DFT results

[optB88-vdW] hexagonal WSi2 [P6222], (11-20) surface, 9.9 Å film (remark: doubtful: it includes the strain energy of another functional's geometry): surface formation energy = 1.92 J m-2
[vdW-DF-C09] trigonal Nb2HfCN2 [#164], (10-10) slab, 5.5 Å film: DOS within ~0.2 eV of EF = 0.481 states/eV per atom
[PET-OMAD-S+D3(BJ) (machine-learned potential)] Al4AsP3 [P-43m]: G_VRH = 40.17 GPa, Hill Young's modulus EH = 103.8 GPa, highest phonon frequency at q = 0 for the cell used in the calculation = 434.4 1/cm, mixing enthalpy with respect to F-43m AlAs and F-43m AlP = 3.479 meV atom⁻¹, Poisson's ratio νH in the Hill approximation = 0.292, Vickers hardness (empirical model) = 6.066 GPa
[PBE] PtNi, thin (110)-oriented layer, about 8 Å thick ({100} on the underlying cubic axes), with Au for the outermost Pt: net spin moment = 0.42 Bohr magnetons per atom
[PBEsol] CsBi2 [Fd-3m], Cd substituting for Bi, 1 in 16: DOS within ~0.4 eV of EF = 0.444 states/eV per atom
[PET-OMat-S (machine-learned potential)] In3Al2P3As2 [R3m], (11-20) surface, 4.1 Å film: surface formation energy = 0.48 J m-2
[r2SCAN+D3(BJ)-ATM] 1T-SnS2, free-standing 2D crystal, 3 layers: VBM depth below vacuum = 7.08 eV [experimental value: SnS2 (P-3m1): ionisation energy 6.44 eV (single crystal, 300 K, slight surface contamination, possible band bending, XPS)]
[PBEsol] B2 CoAl [Pm-3m], (110) surface, 10.1 Å film: electron work function = 4.87 eV